First-principles data

diffusion of the pair of substitutional S and a vacancy on Si sites along the coincidence interface of tetragonal MoSi2(110) with N-terminated TiN(111), 4:9 lattice match, 0.1° rotation, strains of 0.9% and 0.6% in TiN
functional: RPBE
remark: the same calculation in r2SCAN missed its lab check; an idealized interface
E_seg relative to the same defect in bulk MoSi2 (negative = bound): -1.35 eV